First-principles data

Nb2PdC (space group #166)
functional: PBEsol
K0: 218 GPa

Cd3HgZn2TeSe5 (space group #8)
functional: Stillinger-Weber (force field)
K0: 57 GPa

AgGaS2 (space group Cc)
functional: r2SCAN
K0: 69 GPa
experiment: AgGaS2 (chalcopyrite, I-42d): bulk modulus 67 GPa

Sr2AuO2Br (space group R-3m)
functional: SevenNet-l3i5 (machine-learned potential)
K0: 48 GPa

LuZr3N4 (space group Pm-3m)
functional: PET-OMAD-S (machine-learned potential)
K0: 222 GPa

Ga3Al3P2Bi4 (space group P3m1)
functional: PET-MAD-S 1.6 (machine-learned potential)
K0: 50 GPa

YAgSe2 (space group P-3m1)
functional: PBEsol
K0: 68 GPa

MoCrN (space group #129)
functional: HSE12s
K0: 355 GPa

Cu2Ga2SeSTe2 (space group #5)
functional: HISS
K0: 63 GPa

PtAg2Cu3 (space group #187)
functional: MACE-MPA-0 (machine-learned potential)
K0: 124 GPa

SrCaCu2 (space group #225)
functional: HSE06
K0: 29 GPa

NbMo5 (space group Cmmm)
functional: HSE03
K0: 269 GPa

BaSrZnMoO6 (space group F-43m)
functional: LDA
K0: 161 GPa

Ba3Sc2ZrS5O4 (space group P1)
functional: PBEsol
K0: 59 GPa

Sr2IrPtN2 (space group #47)
functional: MACE-MPA-0 (machine-learned potential)
K0: 83 GPa

CsRb2TeF (space group #123)
functional: PBEsol
K0: 20 GPa

Ca2AgSn (space group #225)
functional: r2SCAN
K0: 44 GPa

Sn3AsO4F3 (space group #146)
functional: SevenNet-l3i5 (machine-learned potential)
K0: 8 GPa

Sc3AuZn3Si2 (space group #189)
functional: PBEsol
K0: 113 GPa

Cd5SeTe4 (space group #119)
functional: PET-OMat-S (machine-learned potential)
K0: 36 GPa

ZnSbAs2 (space group Cm)
functional: PBEsol
K0: 65 GPa

IrNiCuAl (space group #216)
functional: HISS
K0: 219 GPa

SrGeSeO6 (space group #149)
functional: SevenNet-l3i5 (machine-learned potential)
K0: 103 GPa

YTlPbI6 (space group #149)
functional: PBEsol
K0: 14 GPa

CsRbSr2Bi2 (space group P4mm)
functional: PBEsol
K0: 15 GPa

ScTaN2O (space group #46)
functional: SevenNet-0 (machine-learned potential)
remark: doubtful
K0: 221 GPa

MgYCu2 (space group Fm-3m)
functional: HSE06
K0: 68 GPa

In2Al3PAs4 (space group #119)
functional: PBEsol
K0: 68 GPa

La3RuSb (space group #221)
functional: MACE-MPA-0 (machine-learned potential)
K0: 52 GPa

ZrTaAlC (space group P-3m1)
functional: PBEsol
K0: 161 GPa

Cu2CdTiS2Se2 (space group Fmm2)
functional: PET-OMat-S+D3(BJ) (machine-learned potential)
K0: 74 GPa

L12 Cu3Ag
functional: HSE06
K0: 115 GPa